DFT results

Compound, Space group, Case, Functional, Result
rhombohedral AuNi2Sn4 (11-20) surface, #166, 8.4 Å thick layer, HSE06 hybrid DFT, calculated band-gap energy 0.00 eV
hexagonal Hf4N2SZn, #187, "neutral N vacancy (VN), 32-atom cell, μi = μi(pure element)", r²SCAN+D3(BJ)-ATM, formation energy 4.25 eV
orthorhombic Au2BaGeTe4 (010) surface, #23, 11.9 Å thick layer, optPBE-vdW, ionisation energy 5.54 eV
KBiSTe, R3m, "neutral Te vacancy, 28-atom cell, from the pure elements", r2SCAN meta-GGA, formation energy 1.88 eV